Computed values

r2SCAN+rVV10 run on bare W(110), reaction [C2H6N]* + HfCl4 → Cl* + [C2H6N]HfCl3 at a full inhibitor layer of tris(dimethylamino)(methyl)silane (bound by SiMe(NMe2)3 → SiC5H15N2* + C2H6N*; 1.3 per nm²), 1.48 nm² cell (remark: not checked against measurements; an unconfirmed saddle) finished: apparent barrier (transition state vs. separated reactants) = 1.10 eV, Ea from the adsorbed state = 1.57 eV
optB88-vdW//r2SCAN+rVV10 run on amorphous Al2O3 with 7.2 OH/nm², reaction O-H* + MoF6 → O-MoF5* + HF at a full inhibitor layer of ethanol (bound by EtOH + OH* → C2H5O* + H2O; 5.4 per nm²), less one molecule per cell,, 1.11 nm² cell (remark: not checked against measurements; one patch of a glass that a learned potential made; the slab has a lower form) finished: apparent barrier (transition state vs. separated reactants) = 0.41 eV, Ea from the adsorbed state = 1.38 eV, ΔETS = ETS(with inhibitor) − ETS(without inhibitor), best site on each surface = 1.34 eV, ΔEr for forming the adsorbed products from the non-interacting reactants = -0.54 eV, reaction energy from the separated reactants to the separated products = -0.47 eV
rev-vdW-DF2//r2SCAN+rVV10 run on amorphous SiO2 with 4.1 OH/nm², reaction O-H* + Ru(tmm)(CO)3 → O-Ru(CO)3(tmm·H)* (Ru(tmm)(CO)3 = tricarbonyl(trimethylenemethane)ruthenium) at a full inhibitor layer of benzotriazole (bound by benzotriazole + OH* → C6H4N3* + H2O; 2.1 per nm²), less one molecule per cell,, 1.45 nm² cell (remark: not checked against measurements; a lower path may exist; one patch of a glass that a learned potential made; the reference layer relaxed to a lower form; the slab has a lower form) finished: apparent barrier (transition state vs. separated reactants) = 0.86 eV, Ea from the adsorbed state = 1.52 eV, ΔETS = ETS(with inhibitor) − ETS(without inhibitor), best site on each surface = 0.62 eV
r2SCAN+rVV10 run on bare Ru(0001) slab, reaction Ru(PhEt)(Et-chd) → Ru(PhEt)* + Et-chd* (Ru(PhEt)(Et-chd) = (1-ethyl-1,4-cyclohexadiene)(ethylbenzene)ruthenium) at a full inhibitor layer of acetylacetone (enol) (bound by Hacac → C5H7O2* + ½ H2; 2.5 per nm²), less one molecule per cell,, 1.57 nm² cell (remark: not checked against measurements; from a constrained structure, not a true saddle; the inhibitors move aside, over an unknown barrier) finished: apparent barrier (transition state vs. separated reactants) = 1.54 eV, Ea from the adsorbed state = 2.82 eV, ΔETS = ETS(with inhibitor) − ETS(without inhibitor), best site on each surface = 3.65 eV
rev-vdW-DF2//r2SCAN+rVV10 run on amorphous Si3N4 with 4.3 NH2 and 4.3 NH per nm², reaction Ru(tmm)(CO)3 → Ru(tmm)(CO)2* + CO (Ru(tmm)(CO)3 = tricarbonyl(trimethylenemethane)ruthenium) at a full inhibitor layer of trichloro(propyl)silane (bound by Si(nPr)Cl3 + H* → SiC3H7Cl2* + HCl; 2.6 per nm²), less one molecule per cell,, 1.16 nm² cell (remark: not checked against measurements; an unconfirmed saddle; its edge-sharing tetrahedra may be unusually reactive; one patch of a glass that a learned potential made; the slab has a lower form) finished: apparent barrier (transition state vs. separated reactants) = 1.61 eV, Ea from the adsorbed state = 2.04 eV, ΔETS = ETS(with inhibitor) − ETS(without inhibitor), best site on each surface = 0.62 eV
optB88-vdW//r2SCAN+rVV10 run on bare TiN(100) slab, reaction Mo(NtBu)2(NMe2)2 → Mo(NtBu)2(NMe2)* + NMe2* (Mo(NtBu)2(NMe2)2 = bis(tert-butylimido)bis(dimethylamido)molybdenum) at a full inhibitor layer of pyridine (bound by pyridine → C5H4N* + ½ H2; 4.5 per nm²), 1.78 nm² cell (remark: not checked against measurements; a structure isn't fully relaxed; from a constrained structure, not a true saddle) finished: apparent barrier (transition state vs. separated reactants) = 3.23 eV, Ea from the adsorbed state = 4.19 eV, ΔETS = ETS(with inhibitor) − ETS(without inhibitor), best site on each surface = 5.85 eV
r2SCAN+rVV10 run on bare Mo(110) slab, reaction SiH2(NEt2)2 → C8H21N2Si* + H* (by C-H scission; SiH2(NEt2)2 = bis(diethylamino)silane) at a full inhibitor layer of butanethiol (bound by BuSH → C4H9S* + ½ H2; 5.9 per nm²), less one molecule per cell,, 1.54 nm² cell (remark: not checked against measurements; an unconfirmed saddle) finished: apparent barrier (transition state vs. separated reactants) = 1.06 eV, Ea from the adsorbed state = 1.54 eV, ΔETS = ETS(with inhibitor) − ETS(without inhibitor), best site on each surface = 4.02 eV
r2SCAN+rVV10 run on Ta2O5 (amorphous), reaction Ta-O + H2O → Ta-OH + H-O of one molecule with one Ta-O bond, at one 2.06 Å bond picked for a low transition state, with the attacked Ta bonded to 5 O, and the leaving O to 2 Ta at an angle of 139° to the bond (remark: barely checked against measurements; a learned potential made the glass; other bonds change too; probably about 0.2 eV too low, to judge by coupled cluster on molecules; the search is unsure in glasses with a metal; the attacked bond doesn't fully break) finished: transition-state energy relative to the gas-phase molecule and pristine glass = -0.46 eV